orthorhombic tridymite (silicon dioxide) in C2221, No. 20 | GGA-PBEsol | electron band mass 0.55 m0 [experiment: SiO2 (amorphous): electron mass 0.5 m_e (film, tunnelling effective mass, thermally grown thin oxide, Fowler-Nordheim tunnelling)]
zinc blende ZnS in F-43m, No. 216, (001) biaxial strain, ε = +0.8% | GGA-PBE | electron band mass 0.18 m0 [experiment: unstrained ZnS (cubic, F-43m): electron mass 0.34 m_e]